According to r²SCAN, AgZnGaF₆ (P3̄1c) has a mean Ag on-site force constant of 51 N/m, a mean Zn on-site force constant of 181 N/m, a mean Ga on-site force constant of 366 N/m and a mean F on-site force constant of 124 N/m.
According to r2SCAN and r2SCAN+rVV10, La₄Te₃S₄ (C2/m) has an electronic contribution to the dielectric constant of 6.75, an index of refraction of 2.60, a birefringence Δn of 0.273, a below-gap reflectance of 0.197, an electronic contribution to the polarizability of 55.3 Å³ per formula unit and a highest LO frequency of the IR-active modes of 301 cm⁻¹.
At the HSE06 + SOC level, holes in LuSBr (Pmmn) shows a peak thermoelectric power factor per relaxation time at 300 K for a thermopower magnitude of 100 μV/K or more of 4.9 ×10¹⁰ W/(m K² s).
According to HSE06 + SOC, CaRu₂P₂ (I4/mmm) has an intrinsic Seebeck coefficient at 300 K of -1 μV K⁻¹, an intrinsic Seebeck coefficient at 600 K of -2 μV K⁻¹ and an intrinsic Seebeck coefficient at 900 K of -2 μV K⁻¹.
At the r²SCAN level, Sr₂MnN₃ (Cmce) shows a single-axis rms displacement u_rms (Sr, 298 K) of 0.083 angstrom, a single-axis rms displacement u_rms (Mn, 298 K) of 0.063 angstrom and a single-axis rms displacement u_rms (N, 298 K) of 0.093 angstrom.
According to r²SCAN, BaLu₂O₄ (Fd3̄m) has an electronic contribution to the dielectric constant of 3.78, an ionic dielectric constant of 12.0, an index of refraction of 1.94, a birefringence Δn of 0.000, a below-gap reflectance of 0.103 and an electronic contribution to the polarizability of 13.5 Å³ per formula unit.
At the r2SCAN + SOC level, holes in alpha-titanium aluminum carbide 312 (remark: The undoped crystal's own electrons and holes change the coefficient by 10 μV/K or more up to 10²¹ per cm³ at 300 K, up to 10²¹ at 600 K and up to 10²¹ at 900 K, and the second set's often at heavier doping and lower temperature too. Those values hang on the overlap, and on giving electrons and holes the same relaxation time. r2SCAN can close a real gap. HSE06 gives these bands no gap) shows a S (300 K, doping 1e+18 cm⁻³) of 12 μV K⁻¹, a S (300 K, doping 1e+19 cm⁻³) of 12 μV K⁻¹, a S (300 K, doping 1e+20 cm⁻³) of 12 μV K⁻¹ and a S (300 K, doping 1e+21 cm⁻³) of 13 μV K⁻¹.
At the r²SCAN level, potassium tetrafluoropalladate(II) (C2/m) shows an rms vibrational amplitude of F in the a direction at 298 K of 0.155 angstrom, an rms displacement of F along the b axis at 298 K of 0.127 angstrom and a 298 K rms displacement ⟨u_c²⟩^(1/2) of fluorine atoms of 0.151 angstrom.